{"compound": "rhombohedral Ag₃Cs₃AsP", "space_group": "R3m", "method": "PBEsol+D3(BJ)", "remark": "doubtful: it includes the strain energy of another functional's geometry", "energy of mixing from Cs3Ag3P2 and Cs3Ag3As2 in the R-3m structure [meV/atom]": 1.849}